Computed values

r2SCAN+rVV10 gives Ni2 supported on trimethylsilylated α-cristobalite SiO2(101) with OSiMe3 and OH surface densities of 2.4 and 2.4 nm⁻², respectively (lowest heaped or upright form) (remark: an atom lies within the surface) a shortest Ni-Ni distance within the cluster of 2.10 Å, a shortest distance to a surface H atom of 1.85 Å, a net Bader charge on the cluster of 0.07 e, a net Hirshfeld spin moment on the cluster of 2.0 μB and an adhesion energy against the free cluster frozen in this shape (positive if bound) of 1.15 eV.

optB88-vdW//rev-vdW-DF2 predicts that CH3OH* → CH2OH* + H* on Rh(111) precovered with 11.9 F/nm² (1.01 nm² cell) (remark: the same calculation in rev-vdW-DF2 missed its lab check on clean surfaces' barriers; includes a transfer of charge that depends on the cell, and is probably overstated; the barrier may be too high, as the path starts above the reactants' lowest state; only an estimate, as no saddle converged) has a reverse activation barrier from the separately adsorbed products of 1.23 eV.

PBE0-D3(BJ)/SMD//B3LYP-D4 with 12 explicit outer waters gives the aqueous-phase ligand substitution step [TiO(OH)4]²⁻ + C9H7NO ⇄ [TiO(C9H6NO)(OH)3]²⁻ + H2O (ligand, in any protonation state: 8-hydroxyquinolinate) (remark: not checked against measurements, and ωB97M-V/SMD's mean absolute error on binding constants is 2.5 log units) a log10 of the equilibrium constant at 25 °C of 7.6.

DD-r2SCAN gives Pt_Si-In_Si in c-elemental silicon (in its lowest form at each charge) a transition level above valence band (+1/0) of 0.41 eV, a pressure coefficient of the transition level's height above the valence band (+1/0) of 0 meV/GPa and a pressure coefficient of the transition level's depth below the conduction band (+1/0) of -17 meV/GPa.

r2SCAN meta-GGA gives the 16 O atoms (those within 4 Å of the defect) at an O vacancy holding two H (charge 0; as two H on metals; the missing O was bonded to 1 In and 2 Zn; nearest metals Zn at 1.9 Å, In at 2.1 Å, Zn at 2.1 Å, Zn at 2.8 Å and Zn at 3.0 Å) in amorphous In-Ga-Zn oxide (In:Ga:Zn = 5:1:6) (remark: not checked against measurements; a learned potential made the glass; includes a lasting rearrangement of the glass) a mean initial-state O 1s binding-energy shift (relative to the same atoms without the defect) of 0.02 eV.

HSE06 on r2SCAN geometries gives a Zn atom (bonded to 4 O; 3.56 Å from the defect) at an O vacancy holding two H (charge +2; as one H on metal and a hydroxyl; the missing O was bonded to 1 In, 1 Ga and 2 Zn; nearest metals Zn at 2.0 Å, Zn at 2.0 Å, In at 2.2 Å, Ga at 2.4 Å and Zn at 3.4 Å) in amorphous In-Ga-Zn oxide (In:Ga:Zn = 1:1:2) (remark: such values missed their lab check; a learned potential made the glass) a quadrupole coupling C_Q of ⁶⁷Zn of 15.0 MHz.

rev-vdW-DF2 predicts that TaCp(CO)3 adsorbed on N-terminated ε-TaN(10-11) (remark: some starts fell apart, so it may be short-lived) has a longest C-O bond length within the adsorbate of 1.43 Å.

DD-PBE0 on HSE06 geometries gives a Zn_Ti center in rutile titanium(IV) oxide (P42/mnm, #136) (charge -1, spin 1/2, about Cs symmetry) (remark: this charge is never the stable one) a net spin on all the O atoms of 1.06 electrons, a net spin on all the Ti atoms of -0.07 electrons and a net spin on all the Zn atoms of 0.00 electrons.

LC-ωPBE-D3(BJ)/SMD//B3LYP-D4 gives the reaction of Al(NH2)2(NH3)(NHAl(NH2)2(NH3)) with HF in water to yield AlF(NH2)2(NH3) and Al(NH2)3(NH3) (undissociated molecules at 1 mol/L in pure water, no explicit solvent) (remark: checked against only a few measurements; the continuum hydrates HF too weakly) a Gibbs energy of reaction at 25 °C of -110.7 kJ/mol.

LAK on r2SCAN geometries gives a Zn atom (bonded to 4 O at 1.93 to 2.08 Å) in amorphous In-Zn oxide (In:Zn = 1:5) (defect-free, quenched sample 4) (remark: such values missed their lab check; a learned potential made the glass; the sign means little, as η is near 1) a quadrupole coupling C_Q of ⁶⁷Zn of 24.0 MHz.

r2SCAN meta-GGA predicts that C_O + H near the interface of amorphous HfO2 on amorphous InGaZnO4 (1.0 Å into the amorphous InGaZnO4 from interface 2) (remark: one site in one model; one charge is only metastable; the glass itself may hold the carrier; the passivant doesn't stay bonded at the defect; includes a wider rearrangement of the stack; an unsure charge correction; the same calculation in HSE06 missed its lab check) has a transition level above valence band of amorphous InGaZnO4 (+6/+5) of -0.16 eV and a transition level above valence band of amorphous InGaZnO4 (+5/-1) of 2.26 eV.

HSE06 hybrid DFT predicts that a Bi_As center in ordered AlSb0.125As0.875 (F-43m, #216) (an ordered alloy, on the 4b site with 4 Al neighbours at a mean 2.48 Å, with the pure elements as reservoirs) (remark: not checked against measurements) has a formation energy with Fermi level in mid gap of 1.46 eV, a most stable charge with Fermi level in mid gap of 0.00 e and a formation energy with Fermi level at valence band top (charge 0) of 1.46 eV.